DFT results

formula, space group, case, theory, remark, result
monoclinic Ge4 La1 Pd10 Sc1, C2/m, -, optB88-vdW, doubtful: it includes the strain energy of another functional's geometry, energy of formation -0.55 eV/atom
tetragonal Au3 Ba2 Pd1 Zn4, P-4m2, "Ga at the Au position (Ga_Au) (4-fold site), substitution level 1/12", DFT-PBEsol, -, substitution energy 0.44 eV
tetragonal Ca1 Pb4 S5, I4/m, "neutral native Pb interstitial (Pb_i), pure-element reservoirs, 30-atom supercell", DFT (LDA), -, defect formation energy 3.25 eV
orthorhombic Ni1 Ru3 Si3 Zr2, Amm2, -, DFT-r2SCAN, -, bulk modulus 206 GPa
tetragonal In1 S4 Sc2, I41/amd, "Se at the S position (Se_S), substitution level 1/16", MACE-MPA-0 (machine-learned potential), -, substitution energy 0.31 eV
tetragonal Al2 C1 La1 Mn2, P4/mmm, "neutral Al on the Mn site (Al_Mn), 24 atoms/cell", SCAN+rVV10, doubtful: the result may owe much to the strain of another method's geometry, density of states within about 0.4 eV of the Fermi level 0.476 states/eV per atom; spin polarisation near the Fermi level 11.02 %; net spin moment of the cell 13.62 μB; largest spin moment on one atom 2.664 μB
hexagonal chromium dinitride, P63/mmc, "neutral interstitial O (O_i), 54 atoms/cell", HISS, -, computed widest gap near the Fermi level 0.225 eV; computed gap between filled and empty levels 0.225 eV
tetragonal Al5 Cu1 Mn4, P4/mmm, "neutral Mn vacancy (V_Mn) (site 2 of 2), pure-element reservoirs, 40-atom supercell", PET-OMat-S (machine-learned potential), -, defect formation energy 1.32 eV